Ge2SiN4 (Cc) (-1% strain applied along the [010] axis) was studied in DFT (LDA), where its effective mass of electrons equals 0.34 m0.
titanium orthosilicate (Cmmm) was studied in PBEsol+U, where its effective mass of electrons equals 0.91 m0.